Simulation summary

HfZrO4 (space group Pc), Sc on Hf's site next to Ti on Hf's site, polar orthorhombic phase, Hf and Zr in alternate (001) planes, charge 0, spin 1/2, about C1 symmetry, nucleus: Sc with 7 O at 2.10 to 2.32 Å, part of the defect, 2.16 Å from the atom with the most spin
functional: hybrid DFT (HSE06)
remark: transition-metal guests' couplings missed their lab check; a lower, rearranged state exists
principal ⁴⁵Sc hyperfine value (smallest in size): -14.2 MHz
principal ⁴⁵Sc hyperfine value (middle in size): -14.8 MHz
principal ⁴⁵Sc hyperfine value (largest in size): -15.3 MHz
core-polarization part of the isotropic ⁴⁵Sc hyperfine coupling: 1.33 MHz

wurtzite AlN (space group P63mc), Li on Al's site next to Sc on Al's site, charge +1, spin 3/2, about Cs symmetry, nucleus: Sc with 4 N at 2.03 to 2.08 Å, part of the defect, 3.02 Å from the atom with the most spin
functional: hybrid DFT (HSE06)
remark: transition-metal guests' couplings missed their lab check
principal ⁴⁵Sc hyperfine value (smallest in size): -0.49 MHz
principal ⁴⁵Sc hyperfine value (middle in size): -0.79 MHz
principal ⁴⁵Sc hyperfine value (largest in size): 2.96 MHz
core-polarization part of the isotropic ⁴⁵Sc hyperfine coupling: 0.00 MHz

MgO (space group Fm-3m), Sc on Mg's site, charge 0, spin 1/2, about D4h symmetry, nucleus: Sc with 6 O at 2.14 to 2.21 Å, part of the defect and with the most spin
functional: hybrid DFT (HSE06)
remark: transition-metal guests' couplings missed their lab check; the orbital term is left out, and may be large
principal ⁴⁵Sc hyperfine value (smallest in size): -90.6 MHz
principal ⁴⁵Sc hyperfine value (middle in size): -90.6 MHz
principal ⁴⁵Sc hyperfine value (largest in size): -215 MHz
core-polarization part of the isotropic ⁴⁵Sc hyperfine coupling: -151 MHz